Computed values

| Crystal | Space group | Case | Method | Remark | Result |
|---|---|---|---|---|---|
| gas-phase reaction NiCl2(NCMe) → NiCl2 + MeCN | - | NCMe: acetonitrile | a collision-limit estimate on r²SCAN-D4//PBE0-D3(BJ) | not checked against measurements | log10(k∞,max/s⁻¹) at 200 °C 5.2; log10(k∞,max/s⁻¹) at 300 °C 6.9; log10(k∞,max/s⁻¹) at 400 °C 8.2 |
| MgNiGe | Pnma | Fuchs–Sondheimer p = 0, no grain-boundary scattering, averaged over orientations | PBEsol + a Boltzmann size-effect model | not checked against measurements; its bulk resistivity comes from a calculation that missed its lab check | thin-film resistivity at 295 K and 5 nm thickness 35.4 uOhm cm; thin-film resistivity at 295 K and 10 nm thickness 27.5 uOhm cm; thin-film resistivity at 295 K and 20 nm thickness 23.2 uOhm cm; thin-film resistivity at 295 K and 50 nm thickness 20.6 uOhm cm |
| clean (100) surface of cubic TaN after uptake of 7.8 Cl atoms/nm² | - | reaction Cl(g) → Cl(surface), 0.77 nm² supercell | RPBE//r²SCAN+rVV10 | not checked against measurements; r2SCAN+rVV10's magnetism here may be an artefact; the starting surface has a lower form | ΔE<sub>r</sub> averaged over coverage from 0 to this value -3.37 eV |
| amorphous In-Ga-O with In:Ga = 1:2 | - | O atom (bonded to 3 Ga; 2.94 Å from the defect) at an O vacancy holding one H (charge +1; as H on metal; the missing O was bonded to 2 In and 1 Ga; nearest metals Ga at 1.9 Å, In at 2.2 Å, In at 2.4 Å, Ga at 3.0 Å and Ga at 3.4 Å) | DFT-r2SCAN | not checked against measurements; a learned potential made the glass; without the cell's charged background, about 0.2 eV higher per unit of positive charge; with the core hole its sign may differ | initial-state ΔBE(O 1s) vs. the O mean in the defect-free film 0.32 eV; initial-state ΔBE(O 1s) vs. the same atom without the defect 0.15 eV |
| intermediate in the oxidative addition reaction IrCl(CO)<sub>2</sub> + H<sub>2</sub> → IrH<sub>2</sub>Cl(CO)<sub>2</sub> in the gas phase | - | singlet, with both the reactant and the product bonds | PW6B95-D3(BJ)//ωB97X-D3(BJ) | not checked against measurements | relative enthalpy ΔH at 298 K (isolated reactants taken as zero) -36.5 kJ mol⁻¹ |
| amorphous mixed oxide of indium, gallium and zinc in the atomic proportions 2:1:1 | - | In atom (bonded to 6 O; 3.88 Å from the defect) at interstitial H (charge -1; as H on metal; nearest metals In at 1.9 Å, In at 2.0 Å, Ga at 3.2 Å, Ga at 3.3 Å and In at 3.3 Å) | DFT-r2SCAN | not checked against measurements; a learned potential made the glass; usually not the lowest form at this charge; without the cell's charged background, about 0.2 eV higher per unit of positive charge; with the core hole its sign may differ | initial-state ΔBE(In 1s) vs. the In mean in the defect-free film -0.25 eV; initial-state ΔBE(In 1s) vs. the same atom without the defect 0.02 eV |
| the aqueous cleavage of the Si-N bond of Si(NHSiH3)2(NH2)-NHSiH3 (a cluster model of silicon nitride) by HF2⁻ | - | 3 further explicit waters, etchant at 1 mol/L, associative path | ωB97M-V/SMD//B3LYP-D4 | this method missed its lab check | G(reactant complex) − G(separated reactants) at 25 °C 20.8 kJ mol⁻¹; G(TS1) − G(separated reactants) for Si–F formation at 25 °C 32.1 kJ mol⁻¹; relative Gibbs energy of intermediate 1 (adduct, 25 °C, separated reactants = 0) -34.3 kJ mol⁻¹; Gibbs free energy change from the isolated reactants to the second transition state (involving 2 H transfers) at 25 °C 45.5 kJ mol⁻¹; ΔG(IM2) relative to isolated reactants (adduct, T = 25 °C) 45.0 kJ mol⁻¹; Gibbs free energy of the third intermediate (adduct) relative to the separated reactants at 25 °C 10.2 kJ mol⁻¹ |
| amorphous In-Ga-O with In:Ga = 1:5 | - | O atom (bonded to 3 In and 1 Ga; 2.87 Å from the defect) at interstitial H (charge -1; as a hydroxyl; nearest metals Ga at 2.5 Å, In at 2.5 Å, Ga at 2.5 Å, Ga at 2.8 Å and In at 2.9 Å) | HSE06 on r²SCAN geometries | such values missed their lab check; a learned potential made the glass; metals trap two of the electrons, and in HSE06 such forms are almost never as stable as charge +1 | oxygen-17 quadrupolar coupling C_Q 3.09 MHz |
| wz-AlN:Li,Si with 12.5% Li and 25% Si as percentages of all cation sites | - | unstressed single-domain crystal, disorder represented by a single Al<sub>30</sub>Si<sub>12</sub>Li<sub>6</sub>N<sub>48</sub> quasirandom cell | DFT-HSE06 | the same calculation in r2SCAN+rVV10 missed its lab check | piezo coefficient d33 5.5 pm/V; piezo coefficient d31 -2.1 pm/V; piezo coefficient d15 -2.3 pm/V; clamped-film piezoelectric coefficient d33,f along c 4.29 pm/V |
| gaseous MnCp | - | name: (cyclopentadienyl)manganese | CCSD(T)//ωB97X-D3(BJ) | - | ionization energy without geometry relaxation 7.03 eV; adiabatic IP 6.81 eV |
| Sn on Mo's site beside a vacancy of S in free-standing monolayer 2H-MoS2 | - | - | DFT-HSE06 | not checked against measurements | formation energy when neutral (from α-Sn, bcc Mo and α-S) 7.41 eV |
| a-Si<sub>3</sub>N<sub>4</sub> with 4.3 NH<sub>2</sub>/nm² and 4.3 NH/nm² | - | reaction N-H* + HfCl4 → N-HfCl3* + HCl at a full inhibitor layer of dichlorodimethylsilane (bound by SiMe2Cl2 + H* → SiC2H6Cl* + HCl; 2.6 per nm²), 1.16 nm² supercell, gas pressure 10 Pa | transition-state theory on optB88-vdW//r²SCAN+rVV10 | not checked against measurements; its edge-sharing tetrahedra may be unusually reactive; one patch of a glass that a learned potential made; the slab has a lower form; with estimated vibrations | Arrhenius activation energy of the reaction from the adsorbed state at 250 °C 1.48 eV; lg(k/s⁻¹) for the reaction starting from the adsorbed state, 250 °C -1.2; log10 of the reverse rate constant in s⁻¹ at 250 °C 3.6; lg(k<sub>des</sub>/s⁻¹) for gaseous product desorption, T = 250 °C 12.7; log10 of the probability of reaction per gas-surface collision at 250 °C -13.6 |